Simulation summary

formula; symmetry; system; method; calculated minimum direct band gap [eV]; measured
Sc2InN3; P-3m1; -; DFT-PBEsol; 2.054; -
ScGaN2; R-3m, #166; -; DFT-r2SCAN; 1.708; -
39R-SiC; -; biaxial ε∥ = -3%, (11-20) plane; SCAN; 3.306; unstrained SiC (3C, F-43m): smallest direct gap 6.0 eV (298 K)
CdI2-type MgI2; -; biaxial ε∥ = +1.6%, (0001) plane; GW (G0W0 from PBE); 5.192; -